Calculated properties

With DFT-r2SCAN, we obtain for germanium-doped Ga₂O₃ in the α (R-3c) phase (Ge on 3.12% of Ga sites, 1.3×10²¹ Ge atoms per cm³) (periodic charge-neutral doping, pristine r2SCAN lattice constants, SOC not included) (remark: the same calculation in HSE06 missed its lab check) an optical effective mass m*_opt from rigidly filling the undoped host's conduction band with as many electrons of 0.438 m0 and a rigid-band unscreened plasma energy of the pristine host at equal electron density of 2.02 eV.

With TASK on r²SCAN+rVV10 geometries, we obtain for antimony-doped 2H-MoSe₂ (P63/mmc) at a doping concentration of 2.0×10²¹ cm⁻³ (6.25% of Se sites) (layered bulk crystal, periodic neutral dopants, pristine r2SCAN+rVV10 cell, no SOC) (remark: the same calculation in HSE06 missed its lab check; the sampled k-points may miss some valleys) an optical effective mass for the same hole doping modelled by a uniform neutralising background instead of dopants of 1.03 m0 and an unscreened plasma frequency ħω_p (undoped host, same hole density, compensating jellium) of 1.64 eV.

With r²SCAN on r²SCAN+rVV10 geometries, we obtain for 2H-MoTe₂ (P63/mmc) with a substitutional Br_Te density of 4.1×10²⁰ cm⁻³ (1.56% of the Te sublattice) (layered bulk, q = 0 dopants in a periodic supercell, cell fixed at the host r2SCAN+rVV10 lattice, dopant site 3m, spin-orbit coupling not included) (remark: the same calculation in HSE06 missed its lab check; another form is close in energy, and other methods may prefer it; the sampled k-points may miss some valleys) an optical effective mass m*_opt of the dopant-free host with as many extra electrons and a uniform neutralizing background of 0.583 m0 and an unscreened plasma energy Ep of the undoped host with an equal conduction-electron density on a uniform positive background of 0.979 eV.